First-principles data

Crystal  Symmetry  System  Method  Remark  Result
Na2ZnHgH6  Fm-3m  -  WC  -  bulk modulus 53 GPa
InGaSeTe  P3m1  two-dimensional structure, layer count 2  DFT (LDA)  -  theoretical band gap 1.13 eV
beta-Ge3N4(0001) surface  P6_3/m  6.2 Å thick film  DFT-r2SCAN  -  electron affinity 4.88 eV
BaFe2Al9  P6/mmm  neutral Fe vacancy (V(Fe)), 24-atom host supercell  revTPSS  -  density of states within about 0.4 eV of the Fermi level 0.434 states/eV per atom
Si3N4  -  (0001) film, about 7 Å thick, with P for the outermost N  HSE06@PBE  -  theoretical band gap 2.78 eV
InGaSb2  Cm  Zn at the Ga position (Zn(Ga)) (6-fold site), site fraction 1/8  PET-MAD-S 1.6 (machine-learned potential)  -  substitution energy 0.13 eV
alpha-Sn  -  neutral interstitial Cu atom (Cu(i)), 32 atoms per supercell, pure elements as reference  DFT-PBE  doubtful  formation energy 1.16 eV
Mg3Au(0001) surface  P-3c1  8.6 Å thick film  DFT-PBE  -  mean distance to the nearest neighbour 2.790 Å; distance between the film's outermost nuclei 7.103 Å; shortest distance between two atoms 2.776 Å